First-principles data

Calculations on Ag diffusion along the coincidence interface of Cu(111) with two sheets of graphene (graphene strained by -1.5% and -1.5% to fit a 12:13 surface-cell match at 16.1° rotation) with rev-vdW-DF2 (remark: the same calculation in r2SCAN missed its lab check; an idealized interface) yield an energy of Ag in the substitutional position above its ground-state configuration there of 0.00 eV, a relative energy of the substitutional Ag–vacancy pair on Cu sites, referenced to the most stable Ag state there of 0.71 eV and a ΔE_int for Ag (interstitial or interstitialcy, relative to the most stable Ag state there) of 0.84 eV. Calculations on Ag diffusion along the coincidence interface of Cu(111) with bcc Ta(110) (CSL-type match of 14:10 surface cells, in-plane rotation 10.2°, Ta strain 3.1% and -2.7%) with RPBE (remark: the same calculation in r2SCAN missed its lab check; an idealized interface) yield an energy of Ag in the substitutional position above its ground-state configuration there of 0.00 eV and a relative energy of the substitutional Ag–vacancy pair on Cu sites, referenced to the most stable Ag state there of 0.50 eV.